Computed values

compound; symmetry; system; functional; remark; result
InAlBSb3; Imm2, #44; -; r2SCAN; -; "lattice parameter along the a axis 4.181 angstrom; cell parameter along the b axis 4.200 angstrom; unit-cell parameter c 18.57 angstrom; D_calc 5.274 g/cm3; mean nearest-neighbour distance 2.550 angstrom; In–neighbour distance averaged over the 4 closest atoms 2.771 angstrom"
Cu4Zn2SnGeSeS3Te4; Cm, #8; -; r2SCAN; -; cell volume per atom 23.8 Å^3/atom
MgHfNi; P-62m, #189; -; r2SCAN+rVV10; -; E_form -0.14 eV per atom
Ca2Pd2Si; Fdd2, #43; substitutional Sc on the Ca site, substitution level 1/12; PBEsol; -; substitutional energy 0.32 eV
Rh3Pt(100) slab; I4/mmm, #139; 5.7 Å slab; r2SCAN; -; "mean nearest-neighbour distance 2.652 angstrom; extent of the slab's atomic coordinates along the surface normal 3.701 angstrom; min. internuclear distance 2.645 angstrom"
BaIrS2; Cmcm, #63; -; LAK; -; density of electronic states g(E) within roughly 0.4 eV on either side of the Fermi level 0.434 states/eV per atom
RhPd8; I4/mmm, #139; -; WC; -; density of electronic states g(E) within roughly 0.2 eV on either side of the Fermi level 2.223 states/eV per atom
Zr2Co2Cu(101) slab; P4/mbm, #127; 12.2 Å slab; r2SCAN+rVV10; -; density of electronic states g(E) within roughly 0.2 eV on either side of the Fermi level 0.833 states/eV per atom
Sr2ScO3F(100) slab; P4/nmm, #129; 10.1 Å slab; r2SCAN+D3(BJ)-ATM; -; EA 0.96 eV
Mg2AgAlS4(100) slab; I-42m, #121; 14.2 Å slab; HSE06; -; calculated Eg 2.50 eV
Mg2Ac4Ni2O11N; P4/mmm, #123; pair arrangement: intermediate; PBEsol; doubtful: the cell's symmetry or starting geometry may have kept it from a lower structure; calculated occupied-unoccupied gap 0.077 eV
Ba2YbReO6; Fm-3m, #225; substitutional As on the O site, substitution level 1/24; r2SCAN; -; "average distance from the dopant atom to the nearest neighboring atom 2.248 angstrom; volume change per atom 4.382 %"
Cd5STe4; Cm, #8; neutral vacant Cd site (site 3 of 5), 30-atom host supercell; r2SCAN; -; "calculated widest gap in the density of states around EF 1.064 eV; calculated occupied-unoccupied gap 0.000 eV"
CdZn2S3; Cm; neutral S vacancy (site 6 of 6), 36-atom cell; DD-RSH-CAM; -; "calculated widest gap in the density of states around EF 3.719 eV; calculated occupied-unoccupied gap 3.719 eV"
TlCNS(010) slab; Pbcm, #57; 16.7 Å slab; r2SCAN; -; EA 3.44 eV
V2O5; P-1, #2; substitutional Re on the vanadium site (5-fold site), substitution level 1/8; HSE06; doubtful: it includes the strain energy of another functional's geometry; substitutional energy 3.09 eV
Ti3Nb3Si4; Amm2, #38; -; HSE06; -; density of electronic states g(E) within roughly 0.4 eV on either side of the Fermi level 0.259 states/eV per atom
NbCoP(010) slab; Pnma, #62; 7.1 Å slab; mBEEF; -; density of electronic states g(E) within roughly 0.2 eV on either side of the Fermi level 0.861 states/eV per atom
perovskite SrHfS3; Pnma; K substituting for Sr, 1 in 8; LDA; doubtful: it includes the strain energy of another functional's geometry; substitutional energy 3.33 eV
PbO2; Pnma, #62; substitutional Re on the Pb site, substitution level 1/8; MS0; -; density of electronic states g(E) within roughly 0.4 eV on either side of the Fermi level 0.085 states/eV per atom
Rb4CuSi2O7; P-1, #2; neutral O self-interstitial, 28-atom cell, chemical potentials of the pure elements; HSE06; -; defect formation enthalpy ΔHf 0.97 eV
Lu2Au2In; P4/mbm; Zn substituting for Au, 1 in 12; PBEsol; -; substitutional energy 1.00 eV
YSc2Te4(001) slab; C2/m, #12; 12.8 Å slab; HSE06; -; WF 4.62 eV
LaMgPd2Hg; F222, #22; -; r2SCAN; -; density of electronic states g(E) within roughly 0.4 eV on either side of the Fermi level 0.512 states/eV per atom